Calculated properties

orthorhombic intermetallic La₄Pt₃Au (Pmm2, #25), Au_La⁰ (next to 7 Pt), 32-atom host supercell, chemical potentials taken from the elemental phases
functional: r2SCAN+SOC
remark: doubtful: it includes the strain energy of another functional's geometry
defect formation energy: 1.96 eV